Calculated properties

| Crystal | Symmetry | Method | Result |
|---|---|---|---|
| C4H2OS4 | P2_1/c | r2SCAN+rVV10 | average Bader volume of C 9.0 Å³; average Bader volume of H 5.3 Å³; average Bader volume of O 17.5 Å³; average Bader volume of S 23.8 Å³ |
| MgRu3B4 | Cmcm | r2SCAN meta-GGA | plasma energy 3.34 eV; root-mean-square Fermi velocity 3.40 ×10⁵ m/s; product of resistivity and mean free path 16.1 ×10⁻¹⁶ Ω m²; smallest principal plasma frequency 1.78 eV; largest principal plasma frequency 3.98 eV; ρ × λ (best axis) 11.1 ×10⁻¹⁶ Ω m² |
| MgAg14Sn | P4/mmm | r2SCAN meta-GGA | absorptive part of the interband relative permittivity at 0.5 eV 128; absorptive part of the interband relative permittivity at 0.75 eV 62; absorptive part of the interband relative permittivity at 1 eV 31; absorptive part of the interband relative permittivity at 1.25 eV 15; absorptive part of the interband relative permittivity at 1.5 eV 9.1; absorptive part of the interband relative permittivity at 2 eV 5.2 |
| K2GeSeS2 | P-1 | r2SCAN with spin–orbit coupling | valence-band spin splitting 0.00 meV; spin-splitting coefficient αVB 0.00 eV Å; spin-orbit-induced spin splitting in the conduction band 0.00 meV; linear spin-splitting coefficient of the conduction band 0.00 eV Å |
| La4AgAl | P4/mmm | r2SCAN meta-GGA | atomic volume 31.5 Å³ per atom |
| Rb2HgB9Se9 | P-1 | r2SCAN meta-GGA | electron effective mass 0.77 m_0 |
| Cu2ZrTe2S | C2/m | HSE06 hybrid DFT | computed Eg (direct) 0.49 eV; computed band gap with SOC 0.08 eV; computed smallest direct gap including spin–orbit coupling (SOC) 0.42 eV |
| YbAl2Ge2 | P-3m1 | r2SCAN meta-GGA | absorptive part of the interband relative permittivity at 3 eV 23; absorptive part of the interband relative permittivity at 5 eV 13 |